Simulation summary

* a-Ga-Zn-O (cation ratio Ga:Zn = 5:1), O atom (bonded to 2 Ga and 1 Zn; 3.49 Å from the defect) at an O vacancy (charge 0; the missing O was bonded to 3 Ga; nearest metals Ga at 1.5 Å, Ga at 1.6 Å, Ga at 2.3 Å, Ga at 3.4 Å and Ga at 3.4 Å): r2SCAN meta-GGA (remark: not checked against measurements; a learned potential made the glass; with the core hole its sign may differ) initial-state O 1s binding-energy shift (relative to its element's mean in the defect-free film) -0.07 eV, initial-state O 1s binding-energy shift (relative to the same atom without the defect) 0.10 eV
* amorphous Ga-Zn oxide (Ga:Zn = 1:2), O atom (bonded to 2 Ga and 1 Zn; 3.28 Å from the defect) at interstitial H (charge -1; as H on metal; nearest metals Zn at 1.6 Å, Zn at 2.0 Å, Zn at 2.7 Å, Zn at 2.9 Å and Zn at 3.0 Å): r2SCAN meta-GGA (remark: not checked against measurements; a learned potential made the glass; usually not the lowest form at this charge; includes a lasting rearrangement of the glass; without the cell's charged background, about 0.2 eV higher per unit of positive charge; with the core hole its sign may differ) initial-state O 1s binding-energy shift (relative to its element's mean in the defect-free film) 0.32 eV, initial-state O 1s binding-energy shift (relative to the same atom without the defect) 0.29 eV
* amorphous Ga2O3, O atom (of a hydroxyl; neighbours Ga at 1.82 Å (which has 4 O), Ga at 2.04 Å (4 O); H at 0.979 Å; 0.98 Å from the defect) at interstitial H (charge -1; as a hydroxyl; nearest metals Ga at 2.4 Å, Ga at 2.6 Å, Ga at 3.0 Å, Ga at 3.4 Å and Ga at 3.4 Å): r2SCAN meta-GGA (remark: not checked against measurements; a learned potential made the glass; metals trap two of the electrons; includes a lasting rearrangement of the glass; without the cell's charged background, about 0.2 eV higher per unit of positive charge; with the core hole its sign may differ) initial-state O 1s binding-energy shift (relative to its element's mean in the defect-free film) 0.50 eV, initial-state O 1s binding-energy shift (relative to the same atom without the defect) 0.04 eV
* amorphous oxide with a metal composition of In:Ga:Zn = 1:3:6, O atom (bonded to 1 Ga and 3 Zn; 3.42 Å from the defect) at interstitial H (charge -1; as a hydroxyl; nearest metals Zn at 2.6 Å, Zn at 2.6 Å, Zn at 2.6 Å, Ga at 2.6 Å and Zn at 2.8 Å): r2SCAN meta-GGA (remark: not checked against measurements; a learned potential made the glass; it may ionize in a larger cell; metals trap two of the electrons, and in HSE06 such forms are almost never as stable as charge +1; includes a lasting rearrangement of the glass; without the cell's charged background, about 0.2 eV higher per unit of positive charge; with the core hole its sign may differ) initial-state O 1s binding-energy shift (relative to its element's mean in the defect-free film) 0.23 eV, initial-state O 1s binding-energy shift (relative to the same atom without the defect) -0.34 eV
* In<sub>2</sub>O<sub>3</sub> (amorphous), O atom (of a hydroxyl; neighbours In at 2.19 Å (which has 5 O), In at 2.31 Å (6 O), In at 2.47 Å (5 O); H at 0.974 Å; 0.97 Å from the defect) at interstitial H (charge +1; as a hydroxyl; nearest metals In at 2.6 Å, In at 2.7 Å, In at 3.1 Å, In at 3.3 Å and In at 3.4 Å): r2SCAN meta-GGA (remark: not checked against measurements; a learned potential made the glass; includes a lasting rearrangement of the glass; without the cell's charged background, about 0.2 eV higher per unit of positive charge; with the core hole its sign may differ) initial-state O 1s binding-energy shift (relative to its element's mean in the defect-free film) 0.36 eV, initial-state O 1s binding-energy shift (relative to the same atom without the defect) 0.79 eV
* a-In-Zn-O (cation ratio In:Zn = 1:2), O atom (bonded to 1 In and 2 Zn; to 2 In and 2 Zn without the defect; 3.81 Å from the defect) at an O vacancy holding one H (charge +1; as H on metal; the missing O was bonded to 2 In and 1 Zn; nearest metals Zn at 1.8 Å, In at 2.0 Å, In at 2.3 Å, In at 3.2 Å and Zn at 3.5 Å): r2SCAN meta-GGA (remark: not checked against measurements; a learned potential made the glass; without the cell's charged background, about 0.2 eV higher per unit of positive charge; with the core hole its sign may differ) initial-state O 1s binding-energy shift (relative to its element's mean in the defect-free film) -0.09 eV, initial-state O 1s binding-energy shift (relative to the same atom without the defect) -0.20 eV
* InGaZnO<sub>4</sub> (amorphous), O atom (bonded to 3 In and 1 Zn; 2.69 Å from the defect) at interstitial H (charge +1; as a hydroxyl; nearest metals Ga at 2.3 Å, In at 2.5 Å, Zn at 2.5 Å, In at 2.8 Å and In at 3.4 Å): r2SCAN meta-GGA (remark: not checked against measurements; a learned potential made the glass; includes a lasting rearrangement of the glass; without the cell's charged background, about 0.2 eV higher per unit of positive charge; with the core hole its sign may differ) initial-state O 1s binding-energy shift (relative to its element's mean in the defect-free film) -0.24 eV, initial-state O 1s binding-energy shift (relative to the same atom without the defect) -0.16 eV
* amorphous In-Ga-Zn oxide (In:Ga:Zn = 2:1:3), O atom (of a hydroxyl; neighbours Zn at 2.12 Å (which has 4 O), In at 2.24 Å (6 O), In at 2.26 Å (5 O); H at 1.006 Å; 1.01 Å from the defect) at interstitial H (charge -1; as a hydroxyl; nearest metals Zn at 2.6 Å, Zn at 2.6 Å, In at 2.6 Å, In at 2.8 Å and In at 2.8 Å): r2SCAN meta-GGA (remark: not checked against measurements; a learned potential made the glass; it may ionize in a larger cell; metals trap two of the electrons, and in HSE06 such forms are almost never as stable as charge +1; includes a lasting rearrangement of the glass; without the cell's charged background, about 0.2 eV higher per unit of positive charge; with the core hole its sign may differ) initial-state O 1s binding-energy shift (relative to its element's mean in the defect-free film) 0.40 eV, initial-state O 1s binding-energy shift (relative to the same atom without the defect) 0.20 eV
* amorphous In-Ga oxide (In:Ga = 1:2), O atom (bonded to 3 In; 3.01 Å from the defect) at an O vacancy holding one H (charge +1; as H on metal; the missing O was bonded to 3 Ga; nearest metals Ga at 1.6 Å, Ga at 2.8 Å, Ga at 2.9 Å, In at 3.1 Å and Ga at 3.5 Å): r2SCAN meta-GGA (remark: not checked against measurements; a learned potential made the glass; without the cell's charged background, about 0.2 eV higher per unit of positive charge; with the core hole its sign may differ) initial-state O 1s binding-energy shift (relative to its element's mean in the defect-free film) -0.28 eV, initial-state O 1s binding-energy shift (relative to the same atom without the defect) -0.17 eV
* a-Ga-Zn-O (cation ratio Ga:Zn = 1:5), O atom (bonded to 5 Zn; to 4 Zn without the defect; 4.00 Å from the defect) at an O vacancy holding one H (charge -1; as H on metal; the missing O was bonded to 4 Zn; nearest metals Zn at 1.9 Å, Zn at 2.0 Å, Zn at 2.1 Å, Zn at 2.2 Å and Zn at 3.4 Å): r2SCAN meta-GGA (remark: not checked against measurements; a learned potential made the glass; it may ionize in a larger cell; metals trap two of the electrons, and in HSE06 such forms are almost never as stable as charge +1; without the cell's charged background, about 0.2 eV higher per unit of positive charge; with the core hole its sign may differ) initial-state O 1s binding-energy shift (relative to its element's mean in the defect-free film) -0.21 eV, initial-state O 1s binding-energy shift (relative to the same atom without the defect) -0.13 eV
* amorphous oxide with a metal composition of In:Ga:Zn = 4:1:1, O atom (neighbours In at 2.13 Å (which has 6 O), In at 2.27 Å (6 O), In at 2.28 Å (6 O), In at 2.35 Å (6 O)), defect-free, quenched sample 5: r2SCAN meta-GGA (remark: not checked against measurements; a learned potential made the glass) initial-state O 1s binding-energy shift (relative to its element's mean in the defect-free film) 0.21 eV
* amorphous oxide with a metal composition of In:Ga:Zn = 3:2:1, O atom (neighbours Ga at 1.87 Å (which has 4 O), In at 2.08 Å (5 O), Zn at 2.08 Å (5 O), In at 2.20 Å (6 O)), defect-free, quenched sample 8: r2SCAN meta-GGA (remark: not checked against measurements; a learned potential made the glass) initial-state O 1s binding-energy shift (relative to its element's mean in the defect-free film) 0.54 eV